| compound | space group | theory | atomic volume [A^3/atom] |
|---|---|---|---|
| WGeSi | I4mm | PET-OMat-S (machine-learned potential) | 15 |